{"formula": "BaTl₂Sb (001) surface", "sg": "P4/mmm, no. 123", "xc": "r²SCAN+rVV10", "surface energy σ [J/m²]": 0.36}